Simulation summary

- Cu (space group Fm-3m): PBEsol density of states within about 0.2 eV of the Fermi energy 0.298 states/eV per atom, Fermi-surface average of v_F 10.94 10⁵ m/s, Hill-averaged shear modulus G_H 58.52 GPa, VRH-averaged elastic modulus E 157.1 GPa, C11 205.5 GPa, C12 145.8 GPa [experiment: shear modulus = 48.3 GPa (293 K, isotropic aggregate), Young's modulus = 125 GPa (fcc), C11 = 168.4 GPa (cubic, single crystal, 298 K), C12 = 121 GPa (fcc, single crystal)]
- CoCu2 (space group Fm-3m): optB86b-vdW (remark: doubtful: the average over energy may be far from the value at the Fermi level itself, and can even change the other way) density of states within about 0.2 eV of the Fermi energy 1.812 states/eV per atom
- cubic RuSi2 (ruthenium silicide) (space group Fm-3m), on the lattice of CoSi2: PBE density of states within about 0.2 eV of the Fermi energy 0.595 states/eV per atom, Fermi-surface average of v_F 6.584 10⁵ m/s
- rhombohedral InGaO3 (indium gallium oxide) (space group R3m), on the lattice of InAlO3: vdW-DF-C09 (remark: doubtful) density of states within about 0.2 eV of the Fermi energy 0.171 states/eV per atom
- rhombohedral Co-Pd compound CoPd (space group R-3m), +1.5% biaxial strain in the (10-10) plane: PBEsol density of states within about 0.2 eV of the Fermi energy 1.124 states/eV per atom, Fermi-surface average of v_F 3.513 10⁵ m/s, near-E_F spin polarization -73.75 %, largest on-site spin moment 1.998 μB, ΔE vs. the undeformed cell 6.364 meV/atom, ⟨σ_∥⟩ (tension positive) 5.099 GPa [experiment: unstrained CoPd (phase not stated): ordered moment = 2 μB (for Co, neutron diffraction)]
- monoclinic Ru-Pt-Ni compound Ru2PtNi (space group C2/m), on the lattice of Fe2PtNi: PBE density of states within about 0.2 eV of the Fermi energy 1.351 states/eV per atom, Fermi-surface average of v_F 3.264 10⁵ m/s
- tetragonal La6HgInC2 (lanthanum mercury indium carbide) (space group P4/mmm): AM05 density of states within about 0.2 eV of the Fermi energy 0.953 states/eV per atom
- GeSi2C2 (space group R3m): r2SCAN density of states within about 0.2 eV of the Fermi energy 0.208 states/eV per atom
- tetragonal SrAuMnAs2 (strontium gold manganese arsenide) (space group I-4m2), +1.8% shear strain between [001] and [100]: PBEsol density of states within about 0.2 eV of the Fermi energy 0.273 states/eV per atom, near-E_F spin polarization 48.07 %, largest on-site spin moment 3.673 μB, ΔE vs. the undeformed cell 0.256 meV/atom, σ_shear 0.234 GPa
- monoclinic Pt2ZnCoO4 (platinum zinc cobalt oxide) (space group P2/m), -3% biaxial strain in the (100) plane: r²SCAN+SOC density of states within about 0.2 eV of the Fermi energy 0.495 states/eV per atom
- rhombohedral NbV2MoO6 (niobium vanadium molybdenum oxide) (space group R3): PW91 (remark: doubtful) density of states within about 0.2 eV of the Fermi energy 0.484 states/eV per atom, near-E_F spin polarization -10.19 %, largest on-site spin moment 1.495 μB
- monoclinic Co2Pd2GeSi3 (space group Pm): PBE density of states within about 0.2 eV of the Fermi energy 0.307 states/eV per atom
- Zr3Fe4Sb2 (space group P-62m), +1.5% uniaxial strain along [11-20]: PBEsol (remark: doubtful: the average over energy may be far from the value at the Fermi level itself, and can even change the other way) density of states within about 0.2 eV of the Fermi energy 0.812 states/eV per atom
- Ni4GeSi3 (space group R3), +1.5% biaxial strain in the (0001) plane: PBEsol (remark: doubtful) density of states within about 0.2 eV of the Fermi energy 0.345 states/eV per atom
- cubic AgSe (silver selenide) (space group F-43m): PBE+D4 density of states within about 0.2 eV of the Fermi energy 0.896 states/eV per atom, Fermi-surface average of v_F 5.015 10⁵ m/s
- metallic rhodium, at 5 GPa: PBE density of states within about 0.2 eV of the Fermi energy 1.326 states/eV per atom, Fermi-surface average of v_F 6.006 10⁵ m/s